the gas-phase oxidative addition CuCl + NH3 → CuH(NH2)Cl was studied in ωB97X-D3(BJ) (remark: a species has a lower, rearranged form; a species is a high-lying triplet, not what would really form), where its partial charge on the product's copper atom (Hirshfeld scheme) equals 0.46 e.